Simulation summary

* NaBiTi2O6 [R3], +2.4% biaxial strain in the (0001) plane, other dimensions held: DFT-LDA average electron effective mass 0.95 m0
* BaYSe2H [P4/mmm]: mBEEF average electron effective mass 0.50 m0
* Ag2ReCl6 [Fm-3m]: r²SCAN average electron effective mass 0.39 m0
* C2H6N4Se2 [P21/c], at 1.5 GPa: DFT-LDA average electron effective mass 2.95 m0
* BaSr3Zr4O12 [P-42m], +1% biaxial strain in the (001) plane: GLLB-SC average electron effective mass 0.73 m0
* K3NbSe2Te2 [Fmm2]: HISS average electron effective mass 0.99 m0
* CdB2O4 [I4/m], -1.2% uniaxial strain along [001]: r²SCAN average electron effective mass 0.58 m0
* C4H12I4N2 [P-1], at 3 GPa: rVV10 (remark: doubtful) average electron effective mass 1.05 m0
* Mg2Sc2S3Te2 [P-3m1]: BEEF-vdW average electron effective mass 4.31 m0
* GaAlBSb3 [Cm]: MS0 average electron effective mass 0.22 m0
* C6H8N2O3 [C2/c], at 6 GPa: HSE06+D3(BJ) average electron effective mass 2.55 m0
* Cs2La2TeSe3 [P3m1]: GGA-PBEsol average electron effective mass 0.56 m0
* WSSe [P3m1], +0.75% biaxial strain in the (0001) plane: rev-vdW-DF2 average electron effective mass 0.43 m0
* HfS2 [P42/nmc]: rev-vdW-DF2 average electron effective mass 0.46 m0
* Si3Ge5O16 [P1], at 3 GPa: PBEsol+D3 average electron effective mass 0.45 m0
* CdZnS2 [P3m1]: GGA-PBEsol average electron effective mass 0.14 m0
* Al3TeSe2 [C2/m]: r2SCAN+D3(BJ) (remark: doubtful) average electron effective mass 0.55 m0
* Ga4AlAs3Sb2 [Imm2], at 0.5 GPa: HLE16 average electron effective mass 0.04 m0
* Cd3Zn4SSe6 [Cm], +0.75% uniaxial strain along [010]: GGA-PBEsol average electron effective mass 0.08 m0
* AuInS2 [P42/m], +0.5% biaxial strain in the (001) plane: LAK average electron effective mass 1.26 m0
* Ga5Al3As8 [R3m], +1% uniaxial strain along [11-20], other dimensions held: GGA-PBEsol average electron effective mass 0.05 m0
* Ga2B2P3Sb [R3m], +3% biaxial strain in the (0001) plane: r²SCAN average electron effective mass 0.19 m0
* CO [Pnma], at 2 GPa: r2SCAN+D3(BJ) average electron effective mass 1.08 m0
* C10H8Br2Cl2N2Pd [P-1], at 1 GPa: vdW-DF-C09 (remark: doubtful) average electron effective mass 6.91 m0
* NaLiZnS2 [P3m1], +1.5% biaxial strain in the (0001) plane: HSE average electron effective mass 0.23 m0
* SrAl2O4 [P21]: r²SCAN average electron effective mass 0.43 m0
* Cs3K2AgSb2 [R-3m], -1.2% biaxial strain in the (10-10) plane: AM05 average electron effective mass 0.17 m0
* ScLuAl2O6 [P-3m1]: r²SCAN (remark: doubtful) average electron effective mass 0.42 m0
* B1 AlN, +1.5% uniaxial strain along [001], other dimensions held: MN12-L (remark: doubtful: the result may have an error that comes from the set-up or the analysis) average electron effective mass 0.38 m0
* C4H5BrClN3 [P-1], at 1 GPa: PBEsol+D3(BJ) (remark: doubtful) average electron effective mass 4.80 m0
* C16H6Cl2N4 [P21/c]: DFT-LDA average electron effective mass 1.96 m0
* cubic BaZrO3, -1% biaxial strain in the (110) plane: HISS average electron effective mass 0.48 m0